DFT results

r2SCAN predicts that Al2GaInN4 (Amm2) (remark: without LO-TO splitting) has a highest optical phonon frequency at Γ of 736 cm⁻¹.
rVV10 gives InGa2TeSe2 (P3m1) (+1.2% biaxial strain in the (0001) plane) (remark: without LO-TO splitting) a highest optical phonon frequency at Γ of 264 cm⁻¹.
PBEsol gives GeSi5 (P3m1) (remark: without LO-TO splitting) a highest optical phonon frequency at Γ of 497 cm⁻¹.
PET-MAD-S 1.6+D3(BJ) (machine-learned potential) gives Ca2PN3 (Cmc21) (remark: without LO-TO splitting) a highest optical phonon frequency at Γ of 992 cm⁻¹.
PET-OMat-S (machine-learned potential) gives CuPtTiMg (F-43m) (remark: without LO-TO splitting) a highest optical phonon frequency at Γ of 295 cm⁻¹.
rVV10 gives monoclinic As2Se3 (P21/c) (remark: without LO-TO splitting) a highest optical phonon frequency at Γ of 256 cm⁻¹.
r²SCAN+D3(BJ)-ATM gives Cu2ScYO2Te2 (P4mm) (remark: without LO-TO splitting) a highest optical phonon frequency at Γ of 510 cm⁻¹.
r2SCAN predicts that Ag2NiLa3 (P4/mmm) (cell parameters taken from Y3NiAg2) (remark: without LO-TO splitting) has a highest optical phonon frequency at Γ of 142 cm⁻¹.